First-principles data

Q: What does r²SCAN+rVV10 give for a Ru atom (in O4Ru; bonded to 4 O) of reacted RuO4 (turned into CH3O4Ru (with CH3 from the slab, on Si)) on (101) face of alpha-cristobalite (SiO2) bearing 4.9 silicon-bonded CH3 groups per square nanometer (surface coverage 0.61 nm⁻²) (remark: other products may be lower)?
A: The shortest bond length Ru-O is 1.68 Å, the longest bond length Ru-O is 1.90 Å and the height above the adsorbate-free surface's top heavy atom is 0.6 Å.